Simulation summary

r²SCAN+rVV10 with HSE06 band edges run on WTeSe on ZrS2 finished: electron barrier from the lower sheet into the upper = 1.00 eV
r²SCAN run on Sr3Au deposited on a-HfO2 (remark: a learned potential made the glass; this method failed a lab check: effective work function on HfO₂) finished: effective work function = 3.26 eV
r²SCAN+rVV10 run on cubic NaCl (110) on top of monoclinic LaTaO4 (001), fit 2 finished: work of separation = 0.943 J/m², shortest distance across = 2.32 Å, interface dipole = 0.514 eV
HSE06 with r²SCAN's spin-orbit shift run on In2Se3-tet on GaS finished: theoretical lower sheet's gap = 3.30 eV, theoretical upper sheet's gap = 1.50 eV
r²SCAN+rVV10 run on vertical TeO2/BiTeBr heterostructure of monolayers finished: binding energy = 11.5 meV/Å², spacing = 3.09 Å, interface dipole = -0.0103 eV
HSE06 + SOC run on ZnSe/MgS0.8125Se0.1875 interface grown on GaAs(110) finished: electron barrier from the first layer into the second = 0.538 eV, hole barrier from the first layer into the second = 1.26 eV, theoretical first layer's gap = 2.32 eV, theoretical second layer's gap = 4.12 eV
r²SCAN+rVV10 run on cubic Au (111) on top of orthorhombic AlGaN2 (100) [wurtzite (11-20)], fit 3 finished: shortest distance across = 2.27 Å, interface dipole = 0.784 eV
r²SCAN+rVV10 run on cubic MgS (100) on top of monoclinic Zn2V2O7 (110) finished: work of separation = 0.839 J/m², shortest distance across = 2.06 Å, interface dipole = -0.220 eV
r²SCAN+rVV10 run on I4/mcm W5Si3(101) on P6/mmm ScB2(0001) finished: work of separation = 4.87 J/m², shortest distance across = 2.06 Å, contact potential = -0.871 eV
r²SCAN with HSE06 band edges run on TiAl/CdS (0001) (remark: this method failed a lab check: a barrier's change between two contacts on one III–V crystal; this method failed a lab check: a barrier's change between two nitrides or other such compounds on Si or Ge) finished: electron barrier = -0.341 eV, hole barrier = 2.50 eV
r²SCAN+rVV10 run on trigonal Sc2C (01-11) on top of cubic ZnS (110) (remark: this method failed a lab check: work of separation) finished: work of separation = 1.54 J/m²
r²SCAN+rVV10 run on orthorhombic BaAu2P4 (001) on top of hexagonal MoS2 (0001) finished: shortest distance across = 2.72 Å
r²SCAN+rVV10 run on bilayer Al2Si2O5(OH)4 (group 1) finished: gap between the layers' outermost nuclei = 1.69 Å
HSE06 + SOC run on Si0.875Sn0.125/Si interface grown on Ge(001) finished: electron barrier from the first layer into the second = -0.286 eV, hole barrier from the first layer into the second = 0.121 eV, theoretical second layer's gap = 0.469 eV
PBEsol run on Hf2V3Si (space group P63/mmc, hexagonal) finished: density = 9.57 g/cm³, energy above competing phases = 68 meV/atom, states at Fermi level = 1.30 per eV per atom
r²SCAN+rVV10 with HSE06 band edges run on cubic LaAlO3 (110)/monoclinic Ba2TiO4 (10-1) junction finished: valence offset (film less substrate) = 0.708 eV, conduction offset (film less substrate) = -0.188 eV